DFT (r2SCAN) predicts that LiPdGeO4 (space group Imma) has a formation energy per atom of -1.45 eV/atom.
DFT (r2SCAN) predicts that La₄Ag₃Sn (space group I4/mmm, No. 139) has a hyperbolic window width of 0.00 eV and an average interband contribution to Im(ε) in the 800–2500 nm range of 34.
DFT (r2SCAN) gives ScCrMn (space group I212121) a formation energy per atom of -0.02 eV/atom.
DFT (r2SCAN) gives MoCr₅ (space group Cmmm, No. 65) a Mo 4d orbital occupancy per atom of 5.3, a centre of gravity of the occupied Mo 4d states with respect to the Fermi energy of -2.88 eV, a Cr 3d orbital occupancy per atom of 5.0 and a centre of gravity of the occupied Cr 3d states with respect to the Fermi energy of -2.47 eV.
DFT (r2SCAN) gives V₃Ni₇ (space group C2/m, No. 12) a V 3d orbital occupancy per atom of 4.0, a centre of gravity of the occupied V 3d states with respect to the Fermi energy of -2.58 eV, a Ni 3d orbital occupancy per atom of 8.8 and a centre of gravity of the occupied Ni 3d states with respect to the Fermi energy of -2.49 eV.
DFT (r2SCAN) predicts that Pr2Zn5Pb (space group Cmcm) has a formation energy per atom of -0.46 eV/atom.
DFT (r2SCAN) predicts that La₂Pd₄GaSi₃ (space group P4̄m2, No. 115) has a formation energy per atom of -0.93 eV/atom.
r2SCAN+rVV10 predicts that RbAuZrTe₃ (space group P2₁/m, No. 11) has an avg. Bader charge (Rb) of 0.78 e, an avg. Bader charge (Au) of -0.35 e, an avg. Bader charge (Zr) of 1.81 e and an avg. Bader charge (Te) of -0.75 e.
DFT (r2SCAN) gives SrCo₄In₆ (space group Fmm2, No. 42) a Co 3d orbital occupancy per atom of 7.8, a centre of gravity of the occupied Co 3d states with respect to the Fermi energy of -2.38 eV, an In 5s orbital occupancy per atom of 1.3, a centre of gravity of the occupied In 5s states with respect to the Fermi energy of -5.45 eV, an In 5p orbital occupancy per atom of 2.2 and a centre of gravity of the occupied In 5p states with respect to the Fermi energy of -2.95 eV.
r2SCAN+U predicts that Rb2NaFeO3 (space group Cmme) has an average QTAIM atomic volume of Rb of 24.4 Å^3, an average QTAIM atomic volume of Na of 9.3 Å^3, an average QTAIM atomic volume of Fe of 9.7 Å^3 and an average QTAIM atomic volume of O of 17.9 Å^3.
r2SCAN+rVV10 shifted to the HSE06 gap predicts that K(NH3)2Br (space group C2/c) has a long-wavelength refractive index of 1.59, a clamped-ion dielectric permittivity ε(∞) of 2.52, a refractive index n (λ = 589 nm) of 1.61, a long-wavelength birefringence of 0.037, a 589 nm birefringence of 0.041 and an Abbe value of 42.
DFT (r2SCAN) predicts that Ni9GaAl2 (space group P4/mmm) has an Al 3p orbital occupancy per atom of 2.4 and a centre of gravity of the occupied Al 3p states with respect to the Fermi energy of -4.35 eV.